Calculated properties

| Crystal | Space group | System | Method | Remark | Result |
|---|---|---|---|---|---|
| gas-phase dissociative electron attachment e⁻ + InMe3(thf) → InMe3⁻ + THF | - | thf: tetrahydrofuran | ωB97M-V//ωB97X-D3(BJ) | not checked against measurements | 0 K thermochemical limit for the reaction 0.40 eV |
| the second intermediate in the aqueous cleavage of the Ti-O bond of Ti(OH)3-OTi(OH)3 (a cluster model of TiO2) by HF | - | 3 further explicit waters, etchant at 1 mol/L, a path on which the metal first binds the new group; at this point: with the bond whole and a new group other than water on the metal | B3LYP-D4/C-PCM | - | distance between the central Ti and the leaving O 1.996 angstrom; Ti–F distance to the incoming group 1.857 angstrom; angle between the newly bound group and the leaving group at the reaction center 144 ° |
| Mo(110) (clean surface) | - | reaction [C4H7O]* + HfCl4 → Cl* + [C4H7O]HfCl3* at a full inhibitor layer of butanal (bound by butanal → C4H7O* + ½ H2; 5.9 per nm²), 1.54 nm² periodic slab model | rev-vdW-DF2//r2SCAN+rVV10 | not checked against measurements; a higher saddle may lie on the way; an unconfirmed saddle | ΔE‡ relative to the separated reactants 1.48 eV; ΔE‡ (from the adsorbed state) 1.91 eV |
| the reaction CH3C(O)CC(CH2)O* + O* → CH3C(O)CC(CH)O* + OH* on Ir(211) | - | - | rev-vdW-DF2 | this method missed its lab check | activation barrier from reactants adsorbed at infinite separation 1.53 eV |
| 4H-carborundum | - | Al on the Si site (Al_Si), 4H polytype, charge 0, spin 1/2, on the hexagonal site of Si, about C1 symmetry, nucleus: C with 3 Si at 1.85 to 1.86 Å and 1 Al at 2.01 Å, with the most spin | DD-PBE0 on HSE06 geometries | the cell is far too small for this state; sensitive to the k-mesh | ∫(ρ↑ − ρ↓) dV over the atom's Voronoi cell 0.097 electrons |
| trimolybdenum silicide (Mo3Si) | Pm-3n | Si vacancy defect (Vac_Si) | DFT-PBEsol | the same calculation in r2SCAN missed its lab check on diffusion in compounds | effective E_f of the defect in stoichiometric material at 300 °C 3.02 eV |
| elemental rhodium (Rh) | Fm-3m | Cr replacing Rh at the coherent twin interface with (111) twin plane | RPBE on r2SCAN geometries | not checked against measurements | E_seg at the site nearest the fault plane, negative for binding -0.022 eV; minimum segregation energy among sites near the fault, negative if attractive -0.058 eV |
| hydroxylated α-cristobalite SiO2(101) with 4.9 single silanols per nm² | - | reaction O-HfCl3* + H2O → O-HfCl2(OH)* + HCl (co-reactant's ligand exchange; following O-H* + HfCl4 → O-HfCl3* + HCl; the grafted Hf is bonded to one O and one OH of the surface), 1.63 nm² simulation cell | r2SCAN+rVV10 | - | TS distance between the H and Cl atoms that become bonded 1.30 angstrom; TS distance between the Hf and O atoms that become bonded 1.94 angstrom; d(O–H) at the TS (bond cleaved) 2.08 angstrom; d(Hf–Cl) at the TS (bond cleaved) 2.97 angstrom; lower bound on ν_imag at the transition state 78 cm-1 |
| Al(CH3)3 on a clean Cu(111) slab | - | adsorbed without dissociation, 1.14/nm² | rev-vdW-DF2 | - | d_min(Al_ads-Cu_surf) 2.55 angstrom |
| Ta | Im-3m | free-standing 1.15 nm thick (111) film, 12 atomic layers, 300 K, current along [1-21] | DFT-r2SCAN | not checked against measurements; magnetic here, unlike the bulk, perhaps spuriously; functionals differ widely on its moments | ballistic conductance per unit width for a Fermi level shift of -0.2 eV 9.58 G₀/nm; ballistic conductance per unit width for a Fermi level shift of -0.1 eV 7.53 G₀/nm; ballistic conductance per unit width for a Fermi level shift of +0.1 eV 5.45 G₀/nm; ballistic conductance per unit width for a Fermi level shift of +0.2 eV 6.25 G₀/nm |
| 3-layer stack of GaSe in AbbA BaaB AbbA stacking | - | registry given bottom first, anions in caps | DFT (LDA) | not checked against measurements | lattice parameter fixed to that of the isolated monolayer 3.706 angstrom; potential step (top vacuum minus bottom vacuum) 0.0 mV; P_2D (out of plane, positive upward) 0.000 pC/m |
| HF-adsorbed GaN(10-10) (surface density 4.1 HF nm⁻², no preadsorbed species) | - | removal of one surface atom as NH3(g), in-plane supercell area: 0.99 nm2 | HSE06//r2SCAN+rVV10 | not checked against measurements; an upper bound | energy of removal at the most favourable site found, using surface ligands where any are needed 6.05 eV |
| Ga in place of one Co atom 3.0 Å below the Co/Si-terminated CoSi(100) surface | - | - | rev-vdW-DF2 | this method missed its lab check on pure metals; the clean slab may be magnetic; metastable, as a structure with a displaced host atom lies lower | ΔE for host + GaH3(g) → host with Ga replacing one Co + 3/2 H2(g) + Co(s, ferromagnetic) 0.56 eV |
| gas-phase dissociation MoMeCl2⁻ → MoCl2 + CH3⁻ | - | - | ωB97M-V//ωB97X-D3(BJ) | not checked against measurements | dissociation energy D_0 4.52 eV |
| θ-aluminum(III) oxide | - | vacancy–H defect pair (Vac_Al–H_i), most stable geometry for each charge state | DFT-HSE06 | the supercell may bias an open shell's anisotropy; not checked against measurements | CTL (-1/-2) referenced to the valence band edge, cell volume changed hydrostatically by -1.5% 1.891 eV; CTL (-1/-2) referenced to the valence band edge, cell volume changed hydrostatically by +1.5% 1.854 eV; (-1/-2) charge transition level above the VBM at -2% biaxial strain in the (001) plane 1.757 eV; (-1/-2) charge transition level above the VBM at +2% biaxial strain in the (001) plane 1.902 eV; (-1/-2) charge transition level above the VBM at -1% strain under uniaxial stress along [100] 1.923 eV; (-1/-2) charge transition level above the VBM at +1% strain under uniaxial stress along [100] 1.818 eV |
| otherwise Cl-terminated Si(001)-(2×1) | - | reaction SnCl2(g) → SnCl2* (addition to dangling bonds; the Sn atom bridges the two sites) at the two atoms of one dimer (bare Si and bare Si), computational cell spanning 2.36 nm^2 | HSE06-D3(BJ)//r2SCAN+rVV10 | its k-points omit Γ, so the gap may be too wide | calculated initial band gap Eg of the thin slab with its surface states 1.56 eV; pre-reaction HOMO level of the slab relative to E_vac -6.31 eV; vacuum-aligned lowest empty level of the slab before the surface reaction -4.75 eV; calculated energy gap of the thin slab including surface states with the products bound to the surface 2.29 eV |
| Si0.5Ge0.5(100)-(2×1), with one H on each dimer atom, after adsorbing 6.5 O per nm² | - | removal of one surface atom as SiH(g), 1.23 nm² cell | RPBE//r2SCAN+rVV10 | not checked against measurements; a rebuilt layer, which a real surface needn't reach; an upper bound; one random arrangement of the alloy | energy of removal at the most favourable site found, using surface ligands where any are needed 5.43 eV |
| t-phase Hf0.5Zr0.5O2 (P42/nmc) with 18.8% Al (cation-site basis) and 4.69% compensating O vacancies (O-site basis) | - | no applied stress, one SQS realization with cell contents Hf13Zr13Al6O61 | DFT-PBEsol | the same calculation in r2SCAN+rVV10 missed its lab check; the tetragonal cell is distorted, and is tetragonal only on average | relative energy (polar Pca2_1 phase = 0) -65.9 meV per formula unit |
| a 6-atom Ag cluster on TiN(111), with a full layer of F in the places of the next N | - | unreacted with the surface | DFT-PBEsol | the same calculation in r2SCAN+rVV10 missed its lab check; a larger cell may hold a lower, longer shape; an idealized termination | energy of the heaped or upright form less the flat-lying form 0.15 eV |
| a-HfO2 with a surface OH coverage of 6.7 per nm² | - | reaction O-H* + HfI4 → O-HfI3* + HI at a full inhibitor layer of butylphosphonic acid (bound by BuPO3H2 + OH* → PC4H10O3* + H2O; 3.3 per nm²), supercell area 1.19 nm², p_gas = 10 Pa | transition-state theory on optB88-vdW//r2SCAN+rVV10 | not checked against measurements; from a constrained structure, not a true saddle; one patch of a glass that a learned potential made; the true top may be higher; with estimated vibrations | log10 of the site-normalized net reaction rate in s⁻¹ at 150 °C, with competing channels neglected -8.7; log10 of the site-normalized net reaction rate in s⁻¹ at 250 °C, with competing channels neglected -7.4; log10 of the site-normalized net reaction rate in s⁻¹ at 350 °C, with competing channels neglected -6.5 |
| amorphous In-Ga oxide (In:Ga = 1:2) | - | Ga atom (neighbours O at 1.83, 1.91, 1.99, 2.02 and 2.11 Å; nearest metal Ga at 2.98 Å; 2.09 Å from the defect) at an O vacancy (charge +1; the missing O was bonded to 1 In and 3 Ga; nearest metals In at 2.0 Å, Ga at 2.1 Å, Ga at 2.2 Å, Ga at 2.4 Å and Ga at 3.1 Å) | DFT-r2SCAN | not checked against measurements; a learned potential made the glass; this method's Ga and In couplings were 30 to 70% too small in two measured radicals; the isotropic part lacks core polarization; this form is never the stable one in HSE06 | Fermi contact term of the ⁶⁹Ga nucleus 203 MHz; smallest-magnitude principal component of the ⁶⁹Ga HFC tensor 195 MHz; ⁶⁹Ga hyperfine tensor eigenvalue of second-largest magnitude 196 MHz; largest-magnitude ⁶⁹Ga A-tensor principal component 217 MHz |
| decomposition of chemisorbed or physisorbed AlCl3I to surface-bound AlCl3 and I on Al/Sc-terminated Al3Sc(111) | - | - | optB88-vdW//rev-vdW-DF2 | this method puts whole depositions too far uphill | ΔE of reaction with adsorbates at infinite separation -0.61 eV |
| Pca2₁ Hf0.5Zr0.5O2 with 3.12% Mg on cation sites, compensated by vacancies on 1.56% of O sites | - | (111) film with εxx = εyy = +1% in the film plane, one Zr16Hf15MgO63 SQS supercell, homogeneous reversal, former spacer layers carrying the polarization afterwards and former polar layers acting as spacers | DFT (LDA) | not checked against measurements | E_reversed − E_initial (dopants fixed in place) 17.4 meV per formula unit; half of the polarisation reversal 2P_s along the c-axis 50.8 μC/cm2 |
| polar orthorhombic (Pca21) Hf0.5Zr0.5O2 with Ce on 6.25% of the cation sites | - | (001) film at +3% biaxial strain, one quasi-random Hf15Zr15Ce2O64 cell | r2SCAN+rVV10 | - | V/N_cation 35.47 Å³; avg. polar displacement of anions vs. ideal fluorite lattice sites 0.237 angstrom; mean in-plane stress (tensile positive) 11.0 GPa |
| bare (0001)-oriented β-Si3N4 surface | - | Cl atom (bonded to Si of the surface; one of 3 alike) of reacted AlCl3 (split into Al (on N) and 3 × Cl (on Si)), surface coverage 0.67 nm⁻² | r2SCAN ΔSCF on r2SCAN+rVV10 geometries | its lab check passed, but had no case like this; the surface is metastable, as it has a lower form; other products may be lower | Cl 2p3/2 XPS binding energy referred to the vacuum level of the surface before adsorption and calibrated to a single measured peak 205.11 eV |
| reaction Ru(cymene)(chd)* → Ru(cyclo[CH2CHCHCHCHCH])(cymene)* + H* on Ru(0001) precovered with 5.7 NH per nm² | - | 1.59 nm² cell, chd: 1,3-cyclohexadiene, cymene: p-cymene | harmonic transition-state theory on optB88-vdW//rev-vdW-DF2 | the same calculation in rev-vdW-DF2 missed its lab check on clean surfaces' barriers; may be too fast, as any rise to the separated fragments isn't counted | log10(kf/s⁻¹) at 200 °C 2.9; log10(kf/s⁻¹) at 300 °C 4.5; log10(kf/s⁻¹) at 400 °C 5.7 |
| an O vacancy holding one H in amorphous In-Ga-Zn oxide (In:Ga:Zn = 4:2:3) | - | charge -1, with H bonded to In at 1.76 Å, and 2.73 Å from the nearest O | DFT-r2SCAN | a learned potential made the glass; this method's wavenumbers just missed their lab check | highest harmonic vibrational frequency of H 1644 cm-1; Bader charge of H -0.44 e |
| amorphous InGaZnO4 quenched at 3 K/ps | - | O atom (neighbours Ga at 1.85 Å (which has 5 O), Zn at 2.08 Å (4 O), In at 2.16 Å (6 O), In at 2.19 Å (6 O)), defect-free quenched configuration #4, spectral broadening 1 eV, measured ZnO peak used as the energy calibration standard | LAK with a full core hole on r2SCAN geometries | such values missed their lab check; a learned potential made the glass | leading-edge position of the O K-edge XAS at σ_abs = 0.25 Mb 532.62 eV; center of mass of the O K-edge XAS spectrum between 528 and 548 eV 538.60 eV; X-ray absorption peak energy Ep (O K edge, 1st of 3 peaks) 535.1 eV; O K-edge XAS peak position (peak 2 of 3) 539.9 eV; O K-edge photoabsorption peak location (no. 3 of 3) 543.8 eV |
| F_i in a-In-Ga-Zn-O (In:Ga:Zn = 2:1:1) | - | site occupied as fluoride at defect charge -1, F bound 2.02 Å from Zn and 2.13 Å from In, electron chemical potential at the CBM, ½F2 reference state | DFT-HSE06 | a learned potential made the glass; not checked against measurements; one site in one model; includes a lasting rearrangement of the glass | defect formation energy E^f[X^q] for q = -1 -2.77 eV |
| one Co atom on a free-standing pristine HfS2 monolayer with the octahedral 1T structure | - | as-landed position, N_sheet = 48 with PBC | r2SCAN+rVV10 | - | E_HOMO − E_vac (atom side) -5.51 eV; lowest unoccupied level relative to vacuum on the atom side -4.92 eV |
| Pca2_1 Hf0.5Zr0.5O2:Sc with 6.25% Sc on the cation sublattice and 1.56% compensating plus 1.56% uncompensated V_O on the O sublattice | - | fully relaxed, one Hf15Zr15Sc2O62 SQS, lowest unconstrained polarization switching pathway found for 32 f.u. | DFT (LDA) | not checked against measurements; its saddle is one of uniform reversal; a path that begins at a vacancy wasn't tried | ferroelectric switching barrier 31.7 meV per formula unit |
| trisilylamine adsorbed on bare monoclinic ZrO2(-111) | - | coverage 0.75 per nm², reacted: split into SiH3 (on O) and Si2NH6 (on Zr), 1 Si-N bond opened | HSE06-D3//r2SCAN+rVV10 | not checked against measurements; other products may be lower | reactive chemisorption energy, gas-phase reference (negative = exothermic) -2.81 eV |